Computed values

crystal & space group & case & method & remark & result \\
\hline
amorphous In-Zn oxide (In:Zn = 1:2) & - & O atom (bonded to 2 In and 2 Zn; 2.66 Å from the defect) at interstitial H (charge -1; as H on metal; nearest metals Zn at 1.6 Å, In at 2.3 Å, In at 2.5 Å, Zn at 2.8 Å and In at 3.1 Å) & HSE06 on r²SCAN geometries & such values missed their lab check; a learned potential made the glass; the structure isn't a minimum in HSE06; usually not the lowest form at this charge; includes a lasting rearrangement of the glass & ¹⁷O quadrupolar coupling constant C_Q 6.04 MHz \\
O-site F dopant in low-density a-InGaZnO$_4$ (5.53 g/cc) & - & at an O site originally bonded to Ga at 1.83 Å, Zn at 1.98 Å, In at 2.16 Å, Zn at 2.49 Å, Fermi level at the conduction band minimum, against ½F2 and ½O2 & HISS & a learned potential made the glass; not checked against measurements; one site in one model; in a larger cell the conduction band may take its electrons & formation energy in charge state -1 0.88 eV \\
cubic GaP & F$\bar{4}$3m & Ti substituting for Ga at the (110) antiphase boundary, after sliding sideways from the ideal structure, charge +1 & r²SCAN (VASP) & - & Bader charge of Ti at the site nearest the fault plane 1.4 e; distance from Ti on the site closest to the fault plane to its nearest P neighbor 2.367 angstrom; off-center displacement of Ti at the site closest to the fault plane 0.22 angstrom; Bader charge on Ti in the bulk-like region far from the fault 1.6 e; smallest titanium–phosphorus separation well away from the fault 2.388 angstrom; off-center displacement of Ti far from the fault 0.01 angstrom \\
rutile SnO$_2$ & - & Al$_\text{Sn}$-F$_\text{O}$ complex, in its lowest form at each charge & HSEsol & not checked against measurements & relaxation volume of the defect with charge +1, electron chemical potential at the VBM -6.0 Å³; charge-state +1 relaxation volume, Fermi level pinned to the conduction band edge 2.5 Å³ \\
bare Co(0001) & - & H2 adsorbed, 0.84 nm² cell & rev-vdW-DF2//r²SCAN+rVV10 & this method missed its lab check on desorption & adsorption energy for molecular (undissociated) adsorption, negative if favourable -0.27 eV \\
SiSiSi on the (10$\bar{1}$5) surface of ruthenium & - & - & optB88-vdW//rev-vdW-DF2 & the same calculation in rev-vdW-DF2 missed its lab check; an adsorbate's atoms are at most weakly bonded to each other; some starts fell apart, so it may be short-lived & energy of formation from SiH$_4$(g) and H$_2$(g) -5.88 eV \\
gas-phase electron-impact dissociative ionization e + C$_3$F$_8$ → C$_2$F$_5$⁺ + CF$_3$ + 2e & - & parent molecule: octafluoropropane & PBE0-D3(BJ)//ωB97X-D3(BJ) & - & thermodynamic threshold (T = 0 K) 12.98 eV \\
tetragonal Na$_3$Hg$_2$ & P4$_2$/mnm & r2SCAN structure & PBEsol + Boltzmann transport with a constant relaxation time & the same calculation in r2SCAN missed its lab check on Hall coefficients for a constant mean free path; so anisotropic that a polycrystal's value can lie far from the mean & low-field Hall coefficient R$_0$ for H ∥ a at T = 295 K 0.501 ×10⁻¹⁰ m³/C; low-field ordinary Hall coefficient R$_H$ at 295 K for B ∥ c -10.8 ×10⁻¹⁰ m³/C; ordinary ⟨R$_H$⟩ (295 K, B → 0, orientation average) -3.27 ×10⁻¹⁰ m³/C \\
SiCl$_2$CH$_3$(ads) on PtSi(011) (b < a < c setting) with outermost Si layer & - & - & rev-vdW-DF2 & - & shortest bond between an Si atom of the adsorbate and an Si atom of the surface 2.35 angstrom; C–H bond length in the adsorbate 1.10 angstrom; C–Si bond length in the adsorbate 1.86 angstrom; Si–Cl bond length in the adsorbate 2.08 angstrom \\
tetragonal BaTiO$_3$ & P4mm & N$_\text{O}$ center, on the 2c site with 2 Ti neighbours at a mean 1.99 Å & G0W0 from r²SCAN + r²SCAN relaxation energies & the perfect host is probably unstable at 0 K; the host's gap is unsure; not converged with the cell's size; not checked against measurements & E(0/−1) - E$_{VBM}$ 1.26 eV \\
OH adlayer on the Si-terminated NbSi$_2$ (10$\bar{1}$2) facet & - & 1.53 nm² cell & optB88-vdW//rev-vdW-DF2 & not checked against measurements; the surface itself rearranges; at best metastable in rev-vdW-DF2; lies above a mixture of thinner and denser layers in rev-vdW-DF2; may be far too high, as forms that rebuild the surface were set aside & E$_f$ per adsorbate at 15.6 nm⁻² (average, referenced to H$_2$O(g) and H$_2$(g)) -1.04 eV \\
aqueous conversion of [Y(C2H5O7P2)(OH)(H2O)6]⁻ (dodecahedral, singlet, ligand bound by 1 phosphoryl O, protonated at alcohol O and phosphoryl O) to [Y(C2H5O7P2)(OH)(H2O)5]⁻ (square antiprismatic, singlet, ligand bound by 2 phosphoryl O, protonated at alcohol O and phosphoryl O) & - & balanced by liquid water; ligand, in any protonation state: 1-hydroxyethane-1,1-diphosphonate & ωB97M-V/SMD//B3LYP-D4 with no outer waters & not checked against measurements & standard free energy change ΔG° at 25 °C -13.0 kJ mol⁻¹ \\
La-doped polar orthorhombic Hf$_{0.5}$Zr$_{0.5}$O$_2$ (Pca2₁) with La on 6.25% of cation sites and charge-compensating vacancies on 1.56% of O sites & - & (001) film at +2% biaxial strain, one quasi-random Hf15Zr15La2O63 cell, lowest unconstrained path found for polarization reversal in 32 formula units & r²SCAN & not checked against measurements & transition-state energy for polarization switching, relative to the initial polar state 37.2 meV per formula unit \\
F-atom loss on electron ionization of gaseous RuF3(NH2) (products: RuF2(NH2)⁺ + F + 2 e⁻) & - & - & r²SCAN-D4//ωB97X-D3(BJ) & not checked against measurements; a ground state's spin is unsure & thermodynamic threshold (T = 0 K) 12.53 eV \\
fragmentation of gas-phase Al(SiH$_3$)$_2$⁺ to SiH$_3$⁺ and neutral Al(SiH$_3$) & - & - & ωB97M-V//ωB97X-D3(BJ) & not checked against measurements & energy of dissociation at 0 K 3.28 eV \\
pristine (100) surface of TiN & - & reaction [C5H7O2]* + WF6 → F* + [C5H7O2]WF5* at a full inhibitor layer of acetylacetone (enol) (bound by Hacac → C5H7O2* + ½ H2; 3.4 per nm²), less one molecule per cell,, 1.78 nm² cell, gas at 10 Pa & transition-state theory on optB88-vdW//r²SCAN+rVV10 & not checked against measurements; from a constrained structure, not a true saddle; its electronic state is in doubt; the adsorbed precursor is ionized, so this holds only at about one per cell; with estimated vibrations & log10(k/s⁻¹) from the adsorbed state at 400 °C 6.3 \\
an isolated pair of neutral F and W atoms & - & lowest electronic state found, head-on collision, by centre-of-mass energy & scalar-relativistic ωB97M-V & not checked against measurements; lacks spin-orbit coupling, which matters here & r$_{min}$(E = 1 eV) 1.411 angstrom; r$_{min}$(E = 3 eV) 1.366 angstrom; r$_{min}$(E = 10 eV) 1.260 angstrom; r$_{min}$(E = 30 eV) 1.105 angstrom; r$_{min}$(E = 100 eV) 0.891 angstrom \\
surface reaction WO(CH$_3$)Cl$_3$_ads → WOCl$_3$_ads + CH$_3$_ads over W(110) & - & - & harmonic transition-state theory on RPBE//rev-vdW-DF2 & no saddle, as the path falls straight to the products; further bonds break past the saddle & log10 k$_f$(200 °C) in s⁻¹ 12.8; log10 k$_f$(300 °C) in s⁻¹ 12.9; log10 k$_f$(400 °C) in s⁻¹ 13.0; log10(k$_{rev}$/s⁻¹) at 300 °C, per site at unit coverages 1.0 \\
amorphous In-Ga-Zn oxide (In:Ga:Zn = 1:3:6) & - & Zn atom (bonded to 3 O; 2.79 Å from the defect) at interstitial H (charge +1; as a hydroxyl; nearest metals Ga at 2.4 Å, Zn at 2.6 Å, Zn at 2.7 Å, Zn at 2.8 Å and Ga at 3.2 Å) & LAK on r²SCAN geometries & such values missed their lab check; a learned potential made the glass & ⁶⁷Zn quadrupole coupling constant (C_Q) 53.4 MHz \\
loss of Br⁻ from gaseous RhBr$_4$⁻ to give RhBr$_3$ & - & - & ωB97M-V//ωB97X-D3(BJ) & not checked against measurements; a ground state's spin is unsure & energy of dissociation at 0 K 2.79 eV \\
parallel-stacked ZrS$_2$ (top)/GaSe (bottom) bilayer in the AbbA CaB configuration & - & sites lettered from the bottom, anions in capitals, strained to a common lattice & r²SCAN+rVV10 & not checked against measurements & E$_{VBM}$ relative to the top-surface vacuum level, at k = Γ + 0.17(K − Γ) -6.036 eV; share of the VBM partial charge density in layer 1 from the bottom 92 %; share of the VBM partial charge density in layer 2 from the bottom 8 %; conduction band minimum at M relative to the top vacuum level -5.243 eV; layer-projected weight of the conduction band minimum (CBM) on layer 1 from the bottom 1 %; layer-projected weight of the conduction band minimum (CBM) on layer 2 from the bottom 99 % \\
bixbyite In$_2$O$_3$ & - & C$_\text{O}$-Ge$_\text{In}$ complex, charge +3, C1 symmetry, local vibrational mode: the 3rd highest of 4 & RPBE at r²SCAN's lattice & its lab check passed, but had no case like this & harmonic wavenumber ν̃ 816 cm^-1 \\
neon–strontium neutral-atom pair in isolation & - & lowest electronic state found, head-on collision, by centre-of-mass energy & scalar-relativistic LDA & not checked against measurements & r$_{min}$(E = 1000 eV) 0.460 angstrom; r$_{min}$(E = 3000 eV) 0.3006 angstrom \\
gallium–rhenium neutral-atom pair in isolation & - & lowest electronic state found, classical scattering by the repulsive part of the potential, Re striking Ga at rest, by laboratory energy & scalar-relativistic r²SCAN & not checked against measurements & nuclear contribution to the stopping cross section at 367 eV 658 eV Å²; nuclear contribution to the stopping cross section at 1101 eV 1260 eV Å²; nuclear contribution to the stopping cross section at 3671 eV 2400 eV Å²; nuclear contribution to the stopping cross section at 11012 eV 4060 eV Å² \\